DFT results

half-Heusler TiNiGe (space group F-43m) was studied in r²SCAN + SOC, where its bandgap (r2SCAN, SOC included) equals 0.74 eV.
Rb3PbZn2F9 (space group #164) was studied in r²SCAN + SOC, where its bandgap (r2SCAN, SOC included) equals 4.06 eV.
Within r²SCAN + SOC, SrCuInS3 (space group #63) is found to have a bandgap (r2SCAN, SOC included) of 0.84 eV.
RbNaTe5 (space group Cm) was studied in r²SCAN + SOC, where its bandgap (r2SCAN, SOC included) equals 0.16 eV.
Sr6As2PI3 (space group #12) was studied in r²SCAN + SOC, where its bandgap (r2SCAN, SOC included) equals 1.73 eV.
Pd2OF2 (space group #1) was studied in r²SCAN + SOC, where its bandgap (r2SCAN, SOC included) equals 0.18 eV.
Within r²SCAN + SOC, RbTlZnBr4 (space group #11) is found to have a bandgap (r2SCAN, SOC included) of 3.94 eV.
SrLa2O4 (space group #62) was studied in r²SCAN + SOC, where its bandgap (r2SCAN, SOC included) equals 3.67 eV.
Within r²SCAN + SOC, SrV2O2F8 (space group C2/m) is found to have a bandgap (r2SCAN, SOC included) of 3.64 eV.
Within r²SCAN + SOC, Rb3GaS3 (space group C2/m) is found to have a bandgap (r2SCAN, SOC included) of 3.15 eV.
K2TlNpO6 (space group Fm-3m) was studied in r²SCAN + SOC, where its bandgap (r2SCAN, SOC included) equals 0.78 eV.
Within r²SCAN + SOC, Mg3Sn(CO3)4 (space group #155) is found to have a bandgap (r2SCAN, SOC included) of 4.18 eV.
C14H12N2O (space group P-1) was studied in r²SCAN + SOC, where its bandgap (r2SCAN, SOC included) equals 3.07 eV.
LiAgSc2Se4 (space group #10) was studied in r²SCAN + SOC, where its bandgap (r2SCAN, SOC included) equals 1.16 eV.
PX-phase lead titanium oxide was studied in r²SCAN + SOC, where its bandgap (r2SCAN, SOC included) equals 2.61 eV.
SrYAgSe3 (space group #11) was studied in r²SCAN + SOC, where its bandgap (r2SCAN, SOC included) equals 1.21 eV.